Q: What does DFT-PBEsol give for orthorhombic Si2CGe [#26] (-0.5% biaxial strain in the (100) plane)?
A: The volume per atom is 14.8 Å³ per atom.

Task: estimate the DFT-PBEsol result for Ni2AuIn [P4/mmm] (+1.5% biaxial strain in the (100) plane).
Answer: theoretical VBM–CBM gap 0.00 eV